DFT results

At the hybrid DFT (HSE06) level, F<sub>i</sub>–Zn<sub>Si</sub> in Si (charge +1, spin 1, about Cs symmetry, nucleus: Si with 4 Si at 2.34 to 2.36 Å, 6.81 Å from the atom with the most spin, mean of 2 alike) (remark: the ground state is unsure; not fully relaxed; sensitive to the k-mesh) shows a site spin magnetisation (Voronoi-cell integration) of 0.038 electrons, a site-projected net spin of s character (PAW sphere) of 0.002 electrons, a p-orbital spin population in the atom's PAW sphere of 0.016 electrons and an integrated d spin density inside the atomic PAW sphere of 0.001 electrons.